[r2SCAN+rVV10] monoclinic S2Sb [P21, #4]: B0 = 20 GPa
[r2SCAN+rVV10] trigonal Bi2LuV [P-3m1, #164]: formation energy from the elements = -0.38 eV per atom